crystal; space group; system; functional; defect formation enthalpy ΔH_f [eV]
BaHf4S8; #166; neutral vacancy on the Hf sublattice (VHf) (site 2 of 2), 26-atom cell, from the pure elements; r2SCAN; 5.67